Calculated properties

Task: estimate the a calculation of effective masses (r2SCAN on HSE06's structure, without spin-orbit coupling) result for LiBa₂AgH₆ (space group P4/mmm).
Answer: avg. mh* 0.19 m_0, electron density-of-states effective mass 1.14 m_0, lightest principal electron mass 0.53 m_0, maximum directional electron effective mass 0.56 m_0, energy separation to the next conduction band at the CBM 0.00 eV and m*_DOS,h 0.18 m_0

Task: estimate the a calculation of effective masses (r2SCAN on HSE06's structure, without spin-orbit coupling) result for ordered Ga₁.₅Al₀.₅O₃ (space group R3).
Answer: avg. mh* 2.09 m_0, electron density-of-states effective mass 0.30 m_0, lightest principal electron mass 0.30 m_0, maximum directional electron effective mass 0.31 m_0, energy separation to the next conduction band at the CBM 3.51 eV and m*_DOS,h 6.68 m_0

Task: estimate the r2SCAN+rVV10, averaged at 300 K result for PbFCl-type BaHBr.
Answer: avg. mh* 1.12 m_0

Task: estimate the r2SCAN+rVV10, averaged at 300 K result for NaYZnSe3 (space group R3m).
Answer: avg. mh* 0.83 m_0

Task: estimate the r2SCAN, averaged at 300 K result for delafossite LuAgO₂.
Answer: avg. mh* 1.00 m_0

Q: What does a calculation of effective masses (r2SCAN on HSE06's structure, without spin-orbit coupling) give for CuHgAlS3 (space group Pmm2)?
A: The avg. mh* is 0.61 m_0, the electron density-of-states effective mass is 0.15 m_0, the lightest principal electron mass is 0.11 m_0, the maximum directional electron effective mass is 0.22 m_0, the energy separation to the next conduction band at the CBM is 1.60 eV and the m*_DOS,h is 1.68 m_0.

Task: estimate the r2SCAN, averaged at 300 K result for Pb2InNb3O10 (space group Pmc21).
Answer: avg. mh* 5.22 m_0

Q: What does r2SCAN, averaged at 300 K give for BaCaSnS₄ (space group I-4)?
A: The avg. mh* is 1.21 m_0.

Q: What does r2SCAN+D4, averaged at 300 K give for HfSe₂ (space group R-3m)?
A: The avg. mh* is 0.37 m_0.

Q: What does r2SCAN+rVV10, averaged at 300 K give for NbO2Br (space group Pnma)?
A: The avg. mh* is 2.09 m_0.

Task: estimate the r2SCAN, averaged at 300 K result for PbTiO₃ (space group R3m).
Answer: avg. mh* 0.607 m_0

Task: estimate the r2SCAN+rVV10, averaged at 300 K result for BaAg₂Te₂ (space group Pnma).
Answer: avg. mh* 0.50 m_0